DFT results

YMnGe<sub>2</sub> [Cmmm] was studied in DFT-r2SCAN, where its saturation magnetisation μ_0M_s equals 0.54 T and its spin polarization P at the Fermi energy equals 16 %.
Cm(CO<sub>3</sub>)<sub>2</sub> [Cc] was studied in DFT-r2SCAN, where its nearest-neighbour C–O distance equals 1.25 Å and its closest curium–oxygen separation equals 2.38 Å.